{"compound": "Cd3MnS3Se", "space_group": "Amm2", "system": "(001)-plane biaxial strain: +2%", "method": "HSE06", "largest local magnetic moment (spin contribution) [μB]": 4.485}